compound & space group & case & functional & remark & result \\
\hline
HfTiN & Pmn21 & neutral N interstitial, 24-atom cell & optB86b-vdW & - & average DOS within approximately ±0.4 eV of the Fermi level 0.510 states/eV per atom \\
ZrTi$_3$N$_4$ & #12 & - & GGA-PBEsol & - & average DOS within approximately ±0.4 eV of the Fermi level 0.401 states/eV per atom \\
spinel Co$_3$S$_4$ & - & - & r²SCAN & - & average DOS within approximately ±0.4 eV of the Fermi level 0.674 states/eV per atom \\
Ga3PAsSb & P3m1 & Hg substituting for Ga (next to 1 As and 3 Sb), 1 in 12 & GGA-PBE & - & average DOS within approximately ±0.4 eV of the Fermi level 0.095 states/eV per atom \\
Mg$_4$P$_2$Se & #123 & antimony-for-selenium substitution, 1 in 4 & r²SCAN & - & average DOS within approximately ±0.4 eV of the Fermi level 0.447 states/eV per atom \\
WMoN$_2$ & #156 & - & rev-vdW-DF2 & - & average DOS within approximately ±0.4 eV of the Fermi level 0.388 states/eV per atom \\
Pt & - & neutral interstitial hydrogen, 27-atom cell & GGA-PBEsol & - & average DOS within approximately ±0.4 eV of the Fermi level 1.440 states/eV per atom \\
TaNbC2 & C2/m & Mo substituting for Nb, 25% Mo & WC & - & average DOS within approximately ±0.4 eV of the Fermi level 0.307 states/eV per atom \\
Si$_5$C$_3$ & #6 & neutral carbon vacancy (site 2 of 3), 32-atom cell & GGA-PBEsol & - & average DOS within approximately ±0.4 eV of the Fermi level 0.152 states/eV per atom \\
TiAu$_2$ & #139 & zirconium-for-titanium substitution, under -0.8% of biaxial strain in the (001) plane, 20% Zr & GGA-PBEsol & - & average DOS within approximately ±0.4 eV of the Fermi level 0.605 states/eV per atom; spin polarization around the Fermi energy 21.78 %; net spin magnetization integrated over the cell 1.658 Bohr magnetons; maximum local spin moment 0.301 Bohr magnetons \\
Mo$_6$IrCu & #123 & neutral antisite iridium on the molybdenum sublattice (next to 4 Cu and 8 Mo), 32-atom cell & GGA-PBE & - & average DOS within approximately ±0.4 eV of the Fermi level 0.848 states/eV per atom \\
Ta$_2$NbN$_3$ & #189 & antimony-for-niobium substitution, 1 in 6 & GGA-PBEsol & - & average DOS within approximately ±0.4 eV of the Fermi level 0.145 states/eV per atom \\
ReBiO$_4$ & #63 & neutral oxygen vacancy (site 1 of 3), 24-atom cell & TPSS & doubtful & average DOS within approximately ±0.4 eV of the Fermi level 0.264 states/eV per atom \\
Zr$_3$C$_2$ & #167 & - & r²SCAN+rVV10 & - & average DOS within approximately ±0.4 eV of the Fermi level 0.565 states/eV per atom \\
Ta6NiZn & Pm-3 & Mg substituting for Zn, 1 in 4 & optB88-vdW & doubtful & average DOS within approximately ±0.4 eV of the Fermi level 1.055 states/eV per atom \\
HfTiSi4 & Amm2 & neutral Ti-on-Si antisite (site 4 of 4), 30-atom cell & GGA-PBEsol & - & average DOS within approximately ±0.4 eV of the Fermi level 0.380 states/eV per atom \\
In$_2$Bi & #187 & neutral antisite bismuth on the indium sublattice (14-fold site), 27-atom cell & GGA-PBE & - & average DOS within approximately ±0.4 eV of the Fermi level 0.456 states/eV per atom \\
ZrNb$_2$CN$_2$ & #12 & titanium-for-zirconium substitution, 1 in 5 & GGA-PBEsol & - & average DOS within approximately ±0.4 eV of the Fermi level 0.404 states/eV per atom \\
Li$_2$Ga$_2$SiGe & #115 & neutral antisite germanium on the gallium sublattice, 24-atom cell & SCAN & - & average DOS within approximately ±0.4 eV of the Fermi level 0.166 states/eV per atom \\
Cu$_2$TlTe$_2$ & #139 & - & r²SCAN & - & average DOS within approximately ±0.4 eV of the Fermi level 0.358 states/eV per atom \\
MoGeSi & #31 & aluminum-for-germanium substitution (10-fold site), 25% Al & PBEsol+SOC & - & average DOS within approximately ±0.4 eV of the Fermi level 0.259 states/eV per atom \\
Hf5ZrN6 & P2/m & - & LDA & - & average DOS within approximately ±0.4 eV of the Fermi level 0.287 states/eV per atom \\
FeCoNi$_2$B$_4$ & #6 & manganese-for-iron substitution, 1 in 4 & GGA-PBE & - & average DOS within approximately ±0.4 eV of the Fermi level 0.410 states/eV per atom \\
ordered In0.5Ga0.5AlSe3 & R3 & - & RPBE+D3 & doubtful & average DOS within approximately ±0.4 eV of the Fermi level 0.022 states/eV per atom \\
C15 CaAl$_2$ & - & - & r²SCAN & - & average DOS within approximately ±0.4 eV of the Fermi level 0.465 states/eV per atom \\
La$_5$Sb$_3$ & #193 & - & BLYP & - & average DOS within approximately ±0.4 eV of the Fermi level 1.040 states/eV per atom \\
AgInOSe & #24 & mercury-for-indium substitution, 25% Hg & r²SCAN & - & average DOS within approximately ±0.4 eV of the Fermi level 0.298 states/eV per atom \\
Ti$_2$CSn MAX phase & - & neutral titanium self-interstitial, 32-atom cell & GGA-PBEsol & - & average DOS within approximately ±0.4 eV of the Fermi level 0.536 states/eV per atom \\
TaWMoAs$_3$ & #6 & - & GGA-PBE & - & average DOS within approximately ±0.4 eV of the Fermi level 0.486 states/eV per atom \\
Nb$_3$Se$_5$S & #8 & - & rev-vdW-DF2 & doubtful & average DOS within approximately ±0.4 eV of the Fermi level 0.722 states/eV per atom \\
WTaN$_2$ & #187 & - & r²SCAN & - & average DOS within approximately ±0.4 eV of the Fermi level 0.390 states/eV per atom \\
GeSi8C3 & Cm & neutral C vacancy (site 2 of 3), 36-atom cell & GGA-PBE & - & average DOS within approximately ±0.4 eV of the Fermi level 0.180 states/eV per atom \\